Simulation summary

* decomposition of adsorbed SiH₂CH₃ to adsorbed CH₃ and adsorbed SiH₂ on the Ru(0001) surface: non-spin-polarized r2SCAN+rVV10//rev-vdW-DF2 (remark: the same calculation in rev-vdW-DF2 missed its lab check; these minima needn't be the lowest) ΔE‡_fwd relative to the local minimum adjoining the TS on the reactant side 0.245 eV, reverse activation energy relative to the adjacent product-side local minimum 0.420 eV